Computed values

## AlN(0001) with its top Al layer fully capped by OH and H2O in a 3:1 ratio, surface O atom (bonded to 2 H and Al; donating 2 H bonds to O; level with the surface's top heavy atom; one of 3 alike)
r2SCAN+rVV10 results
remark: the slab has an unscreened polarization field; the surface is metastable, as it has a lower form
smallest bonded O–H distance: 1.00 Å
d_max(O–H): 1.03 Å
internuclear distance of the oxygen-aluminum bond: 1.84 Å
d_min(H···O) as H-bond donor: 1.61 Å

## a-HfO2 (6.7 OH/nm²), surface O atom (bonded to 2 H and Hf; donating an H bond to O; 1.2 Å below the adsorbate-free surface's top heavy atom) beside intact adsorbed HF, surface concentration Γ = 0.84 nm⁻²
r2SCAN+rVV10 results
remark: one small patch, and a learned potential made the glass; partly dissociated, with a bond stretched by over 18%; at best metastable, as a reacted form is lower
smallest bonded O–H distance: 0.98 Å
d_max(O–H): 1.25 Å
internuclear distance of the oxygen-hafnium bond: 2.05 Å
hydrogen-bond distance from the donated H to the O acceptor: 1.82 Å

## a-Al2O3 (7.2 OH/nm²), surface O atom (bonded to 2 H and Al; donating an H bond to Cl; 0.1 Å below the adsorbate-free surface's top heavy atom) beside reacted SiMeCl3 (split into CH3Cl2Si (on O) and Cl (with no bond to the surface)), surface concentration Γ = 0.90 nm⁻²
r2SCAN+rVV10 results
remark: one small patch, and a learned potential made the glass; the surface is metastable, as it has a lower form; other products may be lower
smallest bonded O–H distance: 0.96 Å
d_max(O–H): 1.02 Å
internuclear distance of the oxygen-aluminum bond: 1.88 Å
hydrogen-bond distance from the donated H to the Cl acceptor: 1.88 Å

## ZrO2(-111) (monoclinic, hydroxylated, bridging OH at 4.5 nm⁻²), surface O atom (bonded to 2 H and Zr; accepting an H bond from O, donating an H bond to O; 0.7 Å above the adsorbate-free surface's top heavy atom) beside reacted H2O2 (split into HO2 (on Zr) and H (on O)), surface concentration Γ = 0.75 nm⁻²
r2SCAN+rVV10 results
remark: other products may be lower
smallest bonded O–H distance: 0.96 Å
d_max(O–H): 0.99 Å
internuclear distance of the oxygen-zirconium bond: 2.44 Å
H···acceptor distance of the hydrogen bond accepted from O: 2.24 Å
hydrogen-bond distance from the donated H to the O acceptor: 1.73 Å

## a-InGaZnO4 (6.9 OH/nm²), surface O atom (bonded to 2 H and In; donating an H bond to O; 0.2 Å above the adsorbate-free surface's top heavy atom) beside reacted H2S (split into SH (on Zn) and H (on O)), surface concentration Γ = 0.86 nm⁻²
r2SCAN+rVV10 results
remark: one small patch, and a learned potential made the glass; the surface is metastable, as it has a lower form; other products may be lower
smallest bonded O–H distance: 0.97 Å
d_max(O–H): 1.03 Å
internuclear distance of the oxygen-indium bond: 2.21 Å
hydrogen-bond distance from the donated H to the O acceptor: 1.56 Å

## Si0.5Ge0.5(100), with OH on each dimer's Si and H on its Ge, on alternate sides of the row, surface O atom (bonded to 2 H; accepting an H bond from O, donating an H bond to O; 0.4 Å above the adsorbate-free surface's top heavy atom) beside reacted H2O2 (split into O (on Si), OH (on Si) and H2O (with OH from the slab, with no bond to the surface)), coverage 0.82 per nm²
r2SCAN+rVV10 results
remark: one random arrangement of the alloy; other products may be lower
smallest bonded O–H distance: 0.96 Å
d_max(O–H): 0.97 Å
H···acceptor distance of the hydrogen bond accepted from O: 1.77 Å
hydrogen-bond distance from the donated H to the O acceptor: 2.00 Å

## hydroxylated MgO(111), with 13.1 bridging OH per nm², surface O atom (bonded to 2 H and 3 Mg; donating an H bond to Cl, donating 2 H bonds to O; 0.2 Å above the adsorbate-free surface's top heavy atom) beside reacted HCl (split into Cl (with no bond to the surface) and H (on O)), coverage 1.09 per nm²
r2SCAN+rVV10 results
remark: other products may be lower
smallest bonded O–H distance: 0.98 Å
d_max(O–H): 1.05 Å
smallest bonded O–Mg distance: 2.17 Å
d_max(O–Mg): 2.36 Å
d_min(H···O) as H-bond donor: 2.14 Å
hydrogen-bond distance from the donated H to the Cl acceptor: 1.80 Å

## α-cristobalite SiO2(101) slab with single (Q3) silanols at a coverage of 4.9 nm⁻², O atom (in Cl3H2HfO2Y; bonded to 2 H and Y) of the adsorbed product of the step Y-O-H* + HfCl4 → Y-O-HfCl3* + HCl (earlier: YCp3 binds at O-H and loses Cp as CpH, then H2O replaces the grafted group's Cp with OH, releasing CpH (twice)), surface concentration Γ = 0.61 nm⁻²
r2SCAN+rVV10 results
remark: one OH had gained or lost an atom beforehand, which the equation doesn't show; the product may have lower forms
smallest bonded O–H distance: 0.96 Å
d_max(O–H): 0.97 Å
internuclear distance of the oxygen-yttrium bond: 2.41 Å
height z (z = 0 at the top heavy atom of the adsorbate-free surface): 1.5 Å